First-principles data

Q: What does r²SCAN give for Li5Sc6Cu6BeGa4Al in P1?
A: The compression modulus is 86 GPa.